compound; symmetry; case; theory; remark; result
Nb2SSeTe2; P3m1; P3m1 order with 20% unlike pairs; optPBE-vdW; -; electronic density of states near the Fermi level (within about 0.4 eV) 0.747 states/eV per atom
RuCo2Ni2Si10; R3m; at 3 GPa; optB88-vdW; -; electronic density of states near the Fermi level (within about 0.4 eV) 0.271 states/eV per atom
Ta2Nb2Cr6CoNi; P2/m; -; r2SCAN+rVV10; -; electronic density of states near the Fermi level (within about 0.4 eV) 1.199 states/eV per atom
NbCo2; P63/mmc; -; WC; -; "electronic density of states near the Fermi level (within about 0.4 eV) 1.470 states/eV per atom; spin polarization P close to the Fermi level -5.34 %; highest spin magnetic moment among all atomic sites 0.484 Bohr magnetons"
Y2ScZn6Al6; Fmmm; +2.4% uniaxial strain along [001], other dimensions held; hybrid DFT (HSE06); -; "electronic density of states near the Fermi level (within about 0.4 eV) 0.235 states/eV per atom; E_strained − E_unstrained 5.166 meV per atom; σ_uniaxial (tensile > 0) 3.534 GPa"
Rh2Pt4In7Sn; Pm; +1.6% uniaxial deformation along [100]; r2SCAN+SOC; -; electronic density of states near the Fermi level (within about 0.4 eV) 0.479 states/eV per atom
Ta8GaP3; P422; -; SCAN; -; electronic density of states near the Fermi level (within about 0.4 eV) 0.524 states/eV per atom
Ga3N2Sb; R3; -; DFT (r2SCAN); -; electronic density of states near the Fermi level (within about 0.4 eV) 0.065 states/eV per atom
Y3As2Bi; P-3m1; P-3m1 order with 17% unlike pairs; DFT (PBEsol); -; "electronic density of states near the Fermi level (within about 0.4 eV) 0.189 states/eV per atom; E − E(P-3m1 order, 33% unlike pairs) 0.157 meV per atom"
YNbSe4; C2/c; -; DFT (PBEsol); -; electronic density of states near the Fermi level (within about 0.4 eV) 0.180 states/eV per atom
Mo4Pd4AgAu3; C2; -; DFT (PBEsol); -; electronic density of states near the Fermi level (within about 0.4 eV) 0.795 states/eV per atom
VSn2S4Se2; Cm; non-spin-polarized; r2SCAN+D3(BJ); -; "electronic density of states near the Fermi level (within about 0.4 eV) 0.400 states/eV per atom; relative energy vs. FM start 287.5 meV per V atom"
C14 ZrMn2; -; non-spin-polarized; DFT (r2SCAN); -; electronic density of states near the Fermi level (within about 0.4 eV) 1.268 states/eV per atom
Ba3SrFe2Se9; P3m1; at 3 GPa; SOGGA; not the ground state; "electronic density of states near the Fermi level (within about 0.4 eV) 0.742 states/eV per atom; highest spin magnetic moment among all atomic sites 2.814 Bohr magnetons"
SrCu4Sn2; I4/mcm; (001) plane strained biaxially by +2.4%, remaining dimensions unchanged; AM05; -; electronic density of states near the Fermi level (within about 0.4 eV) 0.308 states/eV per atom
YTiAu6; P1; P1 order with 50% unlike pairs; hybrid DFT (HSE06); -; electronic density of states near the Fermi level (within about 0.4 eV) 0.398 states/eV per atom
cadmium tin arsenide; Ama2; +0.75% equibiaxial strain in (001); DFT (PBEsol); -; "electronic density of states near the Fermi level (within about 0.4 eV) 0.141 states/eV per atom; E_strained − E_unstrained 0.533 meV per atom; mean biaxial stress (tension positive) 0.429 GPa"
Ti8Mn3Ag; P4/mmm; -; hybrid DFT (HSE06); -; electronic density of states near the Fermi level (within about 0.4 eV) 0.683 states/eV per atom
Ba4BiO6; R-3c; -1.2% equibiaxial strain in (10-10); r2SCAN+D3(BJ)-ATM; -; electronic density of states near the Fermi level (within about 0.4 eV) 0.235 states/eV per atom
Co5Al7; Amm2; -; HISS; doubtful: the run may have ended in a false, metastable or unconverged electronic or spin state; "electronic density of states near the Fermi level (within about 0.4 eV) 0.232 states/eV per atom; spin polarization P close to the Fermi level -18.62 %; highest spin magnetic moment among all atomic sites 1.682 Bohr magnetons"
Pd3PtNi6; Cm; ordered Cm structure with 36% unlike-atom pairs; hybrid DFT (HSE06); -; "electronic density of states near the Fermi level (within about 0.4 eV) 0.280 states/eV per atom; spin polarization P close to the Fermi level -22.82 %; highest spin magnetic moment among all atomic sites 1.306 Bohr magnetons"
TiTa2NbS8; P2/m; applied [100]–[001] shear of +5.4%; r2SCAN+D3(BJ); -; "electronic density of states near the Fermi level (within about 0.4 eV) 0.471 states/eV per atom; E_strained − E_unstrained 3.207 meV per atom; shear component of the stress tensor 0.998 GPa"
HfTiAsSb; P6_3mc; -; DFT (r2SCAN); -; electronic density of states near the Fermi level (within about 0.4 eV) 0.636 states/eV per atom
Co2Ge; Pnma; spins ferromagnetic; DFT (LDA); -; "electronic density of states near the Fermi level (within about 0.4 eV) 1.182 states/eV per atom; spin polarization P close to the Fermi level -8.73 %; highest spin magnetic moment among all atomic sites 0.314 Bohr magnetons"
In5SbS4Te5; P3m1; -; GAM; -; electronic density of states near the Fermi level (within about 0.4 eV) 0.218 states/eV per atom
BaFePtO6; P-31c; spins ferromagnetic; WC; -; "electronic density of states near the Fermi level (within about 0.4 eV) 0.509 states/eV per atom; spin polarization P close to the Fermi level 23.83 %; highest spin magnetic moment among all atomic sites 1.959 Bohr magnetons"
Sr4Pd8Bi3Sb; Fmm2; -; rev-vdW-DF2; -; electronic density of states near the Fermi level (within about 0.4 eV) 0.484 states/eV per atom
Nb2NiAl3; P6_3/mmc; +2.4% equibiaxial strain in (10-10); hybrid DFT (HSE06); -; electronic density of states near the Fermi level (within about 0.4 eV) 0.313 states/eV per atom
Hf3Ta4N7; C2/m; -; r2SCAN+SOC; -; electronic density of states near the Fermi level (within about 0.4 eV) 0.240 states/eV per atom
Zr3TaC2; C2/m; -; hybrid DFT (HSE06); -; electronic density of states near the Fermi level (within about 0.4 eV) 0.468 states/eV per atom
Sn4Zn2Se5Te; P3m1; lattice fixed to that of Hg4Zn2Se5Te; DFT (r2SCAN); -; electronic density of states near the Fermi level (within about 0.4 eV) 0.220 states/eV per atom
Sc2Ti2BiSb; I4mm; -; hybrid DFT (HSE06); -; electronic density of states near the Fermi level (within about 0.4 eV) 0.843 states/eV per atom